Calculated properties

| Formula | System | Functional | Remark | Result |
|---|---|---|---|---|
| an O vacancy near the interface of amorphous HfO2 on amorphous In3GaZn2O8 | 6.4 Å into the amorphous In3GaZn2O8 from interface 1 | TASK | one site in one model; a metastable level in HSE06; the same calculation in HSE06 missed its lab check | Fermi level above the amorphous In₃GaZn₂O₈ VBM at which charge states +1 and 0 have equal formation energy 1.00 eV |
| V_O with added H near the a-Al₂O₃/a-In₃GaZn₂O₈ interface | 1.3 angstroms inside the In₃GaZn₂O₈ (amorphous) from interface 1 | DFT (r2SCAN) | one site in one model; one charge is only metastable; the glass itself may hold the carrier; the passivant doesn't stay bonded at the defect; includes a wider rearrangement of the stack; the same calculation in HSE06 missed its lab check | Fermi level above the amorphous In₃GaZn₂O₈ VBM at which charge states +3 and +1 have equal formation energy 1.79 eV |